Calculated properties

With revPBE+D3, we obtain for defect chalcopyrite CdGa2S4 [I-4] a formation energy of -0.73 eV per atom.